compound, space group, method, ρ [g/cc], energy above the lowest-energy combination of other phases [meV per atom], cohesive energy [eV atom⁻¹]
tetragonal CdSiN₂, I4̄2d, r2SCAN meta-GGA, 5.95, 23, 4.55